First-principles data

Within rev-vdW-DF2, the reaction AlH2(dmap)* → AlH(dmap)* + H* on Al-terminated NiAl(100) (dmap: 1-dimethylamino-2-propoxide) is found to have a transition-state Al–H bond length for the bond being broken of 3.22 angstrom, a magnitude of the imaginary vibrational wavenumber at the saddle point, slab kept rigid of 181 cm^-1, a net adsorbate charge at the transition state from Bader analysis of -1.51 e and a ΔE_ZPE‡ for the forward reaction of -0.08 eV. Within rev-vdW-DF2, the reaction AlH3(N(CH3)3)* → AlH2(N(CH3)3)* + H* on Al-terminated γ-TiAl(110) precovered with 8.8 CH3 per nm² (1.37 nm² cell) (remark: the surface itself rearranges; counts from the reactant's rearranged layer; the search may have missed a lower arrangement of the layer; may include a further rebuilding of the surface; the layer is metastable) is found to have a transition-state Al–H bond length for the bond being broken of 2.71 angstrom, a magnitude of the imaginary vibrational wavenumber at the saddle point, slab kept rigid of 245 cm^-1, a net adsorbate charge at the transition state from Bader analysis of -1.27 e and a ΔE_ZPE‡ for the forward reaction of -0.05 eV. the reaction AlH2(N(CH3)3)* → AlH(N(CH3)3)* + H* on Al-terminated D023-ZrAl3(110) was studied in rev-vdW-DF2, where its transition-state Al–H bond length for the bond being broken equals 3.24 angstrom, its magnitude of the imaginary vibrational wavenumber at the saddle point, slab kept rigid equals 345 cm^-1, its net adsorbate charge at the transition state from Bader analysis equals -0.95 e and its ΔE_ZPE‡ for the forward reaction equals -0.06 eV. Within rev-vdW-DF2, the reaction AlH(Me-amd)* → Al(Me-amd)* + H* on Cu(111) (Me-amd: N,N'-dimethylacetamidinate) is found to have a transition-state Al–H bond length for the bond being broken of 1.95 angstrom, a magnitude of the imaginary vibrational wavenumber at the saddle point, slab kept rigid of 242 cm^-1, a net adsorbate charge at the transition state from Bader analysis of 0.70 e and a ΔE_ZPE‡ for the forward reaction of -0.06 eV. Within rev-vdW-DF2, AlH(CH3)* → Al(CH3)* + H* on Al/Cu-terminated η2-CuAl(001) (axes b < c < a) is found to have a transition-state Al–H bond length for the bond being broken of 2.55 angstrom, a magnitude of the imaginary vibrational wavenumber at the saddle point, slab kept rigid of 400 cm^-1, a net adsorbate charge at the transition state from Bader analysis of 0.25 e and a ΔE_ZPE‡ for the forward reaction of -0.07 eV.